DFT results

amorphous germanium-tellurium-sulfur (31 at.% Ge, 50 at.% Te and 19 at.% S) | r2SCAN+rVV10 (remark: a learned potential made the glass) | density: 4.815 g/cm³ | Young's modulus: 20.689 GPa | mean coordination: 2.670 | mean bond length: 2.546 Å | formation energy: -0.033 eV/atom
amorphous germanium-antimony-tellurium-sulfur (24 at.% Ge, 36 at.% Sb, 26 at.% Te and 14 at.% S) | r2SCAN+rVV10 (remark: a learned potential made the glass) | harmonic heat capacity (100 K): 0.189 J/(g K) | harmonic heat capacity (150 K): 0.217 J/(g K) | harmonic heat capacity (200 K): 0.230 J/(g K) | harmonic heat capacity (250 K): 0.238 J/(g K) | harmonic heat capacity (300 K): 0.242 J/(g K) | harmonic heat capacity (400 K): 0.246 J/(g K)
amorphous iron-tungsten-boron-phosphorus (72 at.% Fe, 5 at.% W, 11 at.% B and 12 at.% P) | r²SCAN (remark: a learned potential made the glass) | density: 7.937 g/cm³ | mean coordination: 12.065 | mean bond length: 2.524 Å | formation energy: -0.030 eV/atom
amorphous InGaZnO4, Cr-for-In substitution | HSE06 (remark: this method missed its lab check; a learned potential made the glass; only 3 of 6 sites gave a value) | standard deviation over sites of the vertical level above valence band (charge +1 to +2): 0.29 eV | standard deviation over sites of the vertical level above valence band (charge +1 to 0): 0.38 eV
amorphous Mo73Nb18Co9 | r²SCAN (remark: a learned potential made the glass) | density: 9.554 g/cm³ | mean coordination: 12.927 | mean bond length: 2.878 Å | formation energy: 0.272 eV/atom
amorphous La50Pb50 oxide | r2SCAN+rVV10 (remark: a learned potential made the glass; the cells have voids) | harmonic heat capacity (100 K): 0.149 J/(g K) | harmonic heat capacity (150 K): 0.195 J/(g K) | harmonic heat capacity (200 K): 0.224 J/(g K) | harmonic heat capacity (250 K): 0.243 J/(g K) | harmonic heat capacity (300 K): 0.255 J/(g K) | harmonic heat capacity (400 K): 0.269 J/(g K)
amorphous Si20.6Al18.3O45.8N15.3 | r2SCAN+rVV10 (remark: a learned potential made the glass; this method failed its lab check; its conductivities tend to be low) | Allen-Feldman thermal conductivity (100 K): 0.483 W/(m K) | Allen-Feldman thermal conductivity (150 K): 0.739 W/(m K) | Allen-Feldman thermal conductivity (200 K): 0.930 W/(m K) | Allen-Feldman thermal conductivity (250 K): 1.07 W/(m K) | Allen-Feldman thermal conductivity (400 K): 1.31 W/(m K) | Allen-Feldman thermal conductivity (500 K): 1.40 W/(m K)
amorphous SiC19 (3.450 g/cm3) | r2SCAN+rVV10 (remark: a learned potential made the glass; the glass is under strong stress) | pressure: 18.1 GPa
amorphous Zr16.7La9.1Si4.9Ti4.2O65.2 | r2SCAN+rVV10 (remark: a learned potential made the glass) | mean Born charge (La): 4.28 e | mean Born charge (O): -2.43 e | mean Born charge (Si): 3.38 e | mean Born charge (Ti): 4.63 e | mean Born charge (Zr): 4.99 e
amorphous Al2O3, Ni-for-Al substitution, mean across sites | HSE06 (remark: this method failed its lab check; a learned potential made the glass) | effective correlation energy U (charge -1): 3.70 eV
amorphous Al26Y14O60 | r2SCAN with HSE06's shift (remark: a learned potential made the glass) | calculated Tauc gap: 5.756 eV | refractive index at 633 nm: 1.787
amorphous Si26.7La8.5Ca7.2O25.9N31.7 | r2SCAN+rVV10 (remark: a learned potential made the glass) | density: 3.799 g/cm³ | Young's modulus: 115.253 GPa | mean coordination of the cations: 4.961 | mean bond length: 2.121 Å | formation energy: -2.154 eV/atom
amorphous As47Ga8Si5Se32Te8 | r2SCAN+D3 (remark: a learned potential made the glass) | formation energy: -0.094 eV/atom
amorphous Ta15.9Ti9.5Bi6.3O68.3 | r2SCAN+rVV10 (remark: a learned potential made the glass) | harmonic heat capacity (500 K): 0.385 J/(g K) | harmonic heat capacity (600 K): 0.398 J/(g K)
amorphous arsenic-tellurium-selenium (12 at.% As, 50 at.% Te and 38 at.% Se) | r2SCAN+rVV10 (remark: a learned potential made the glass; this method failed its lab check; its conductivities tend to be low) | Allen-Feldman thermal conductivity at 300 K: 0.136 W/(m K) | thermal diffusivity at 300 K: 0.112 mm²/s
amorphous SiC:H (46 at.% Si, 47 at.% C and 7 at.% H, 2.418 g/cm3) | r2SCAN+rVV10 (remark: a learned potential made the glass; the glass is under strong stress) | electronic dielectric constant: 7.23 | static dielectric constant: 11.5